We ran r²SCAN+rVV10 on rock-salt titanium nitride (under biaxial strain of +1.5% in the (001) plane) and found that its lowest zone-centre optic mode frequency (negative when imaginary) is 485.0 cm-1.